Computed values

[rev-vdW-DF2] Co_5 cluster on the clean m-HfO2(-111) surface, before reaction with the surface (remark: the same calculation in r2SCAN+rVV10 missed its lab check; the flat form isn't level): energy of the heaped or upright form less the flat-lying form = 0.00 eV
[rev-vdW-DF2 with HSE06 band edges] 2H-molybdenum(IV) sulfide, Re substituting for Mo, chemical potentials referenced to the elemental phases (remark: not checked against measurements): formation energy with Fermi level in mid gap = 1.63 eV, most stable charge with Fermi level in mid gap = 1 e